Calculated properties

BAlPSb (Pmm2) / DFT (PBEsol) / average volume per atom: 18.6 Å^3/atom
TeAsI (P21/m), -1.2% biaxial strain in the (100) plane / DFT-LDA / electron effective mass m*: 0.23 m_e
ScMnNS (P4/mmm) / hybrid DFT (HSE06) / average DOS within approximately ±0.2 eV of the Fermi level: 0.087 states/eV per atom / degree of spin polarisation around EF: 14.80 % / maximum local spin moment: 4.384 μB
Ag2PdO2 (Immm), +1% equibiaxial strain in (010) / DFT (PBEsol) / lowest optical phonon frequency at Γ (imaginary shown as negative): 32.71 cm⁻¹